Simulation summary

SiH3SiH2 on NiSi(111) with mixed Ni/Si termination and an iPr-dad precoverage of 0.6 per nm², 1.54 nm² cell, iPr-dad: 1,4-diisopropyl-1,4-diazabutadiene / rev-vdW-DF2 / d_min(Si_ads-Si_surf): 2.36 Å / Si-H bond length of the adsorbed species: 1.50 Å / Si-Si bond length of the adsorbed species: 2.35 Å
SiHCl2 adsorbed on the CO-precovered Si-terminated NiSi2(111) surface (7.8 CO/nm²), A = 1.15 nm² / rev-vdW-DF2 (remark: an adsorbed state may be short-lived; the layer has a lower arrangement that the search missed; the layer is metastable) / d_min(Si_ads-Si_surf): 2.34 Å / longest Cl-Si bond length in the adsorbate: 2.08 Å / Si-H bond length of the adsorbed species: 1.49 Å
SiH2CH3 adsorbed on Si-terminated NbSi2(10-12) precovered with 5.2 I per nm², A = 1.53 nm² / rev-vdW-DF2 (remark: the layer rearranges into a higher form than its reference, and a lower one may exist) / d_min(Si_ads-Si_surf): 2.44 Å / shortest Si-Nb distance (adsorbate Si, surface Nb): 2.63 Å / shortest H-Nb distance (adsorbate H, surface Nb): 1.87 Å / C-H bond length of the adsorbed species: 1.10 Å / C-Si bond length of the adsorbed species: 1.88 Å / Si-H bond length of the adsorbed species: 1.74 Å
SiH3 adsorbed on Si-terminated Mo3Si(110) precovered with 8.9 Cl per nm², A = 1.35 nm² / rev-vdW-DF2 (remark: the layer rearranges into a higher form than its reference, and a lower one may exist) / d_min(Si_ads-Si_surf): 2.39 Å / Si-H bond length of the adsorbed species: 1.49 Å